DFT results

Co6PdPtSi8 (R3) was studied in PBE (remark: doubtful: it includes the strain energy of another functional's geometry), where its energy of mixing from Co3PtSi4 and Co3PdSi4 in the R3 structure equals -0.406 meV/atom.